Computed values

We ran HISS on a dangling bond of Ge3≡Ge• type near the Ge(110)/GeO₂ interface (0.9 Å into the Ge from interface 1, E_F at the Ge VBM (p-type limit), against H₂ molecules) (remark: one site in one model; not checked against measurements) and found that its formation energy of the defect in charge state +1 relative to the same site passivated by hydrogen is 1.07 eV, its formation energy of the defect in charge state 0 relative to the same site passivated by hydrogen is 0.93 eV and its formation energy of the defect in charge state -1 relative to the same site passivated by hydrogen is 1.32 eV.